Calculated properties

Cu2InAlTe4 (I-4) by BLYP+D3 → formation energy -0.33 eV per atom